Simulation summary

Within hybrid DFT (HSE06), Sc3As2S in P-3m1 is found to have a density of states within about 0.2 eV of the Fermi level of 0.245 states/eV per atom, a shear modulus (Hill average) of 65.46 GPa, a Young's modulus (Hill average) of 159.7 GPa, an elastic constant C11 of 177.9 GPa, an elastic constant C12 of 47.93 GPa and an elastic constant C13 of 59.75 GPa. HfZrSi2 in Amm2 was studied in DFT (PBEsol), where its volume equals 16.9 Å³ per atom.